Computed values

Compound & Case & Functional & Remark & Length of the new H-Ge bond in the product [Å] & Length of the new Si-Ge bond in the product [Å] \\
\hline
otherwise clean Ge(001)-2×1 & reaction SiH2Cl* → SiHCl* + H* (decomposition of an adsorbed fragment; the group's H moves to a surface Ge atom that is three or more bonds from its site, and its Si atom bonds to a surface Ge atom that is two bonds from its site) at the two atoms of one dimer (Ge-SiH2Cl and Ge-Cl), 2.56 nm² cell & r2SCAN+rVV10 & a state with two lone dangling bonds may have a lower, spin-polarized form; other bonds change too; the reference surface relaxed to a lower form & 1.54 & 2.44 \\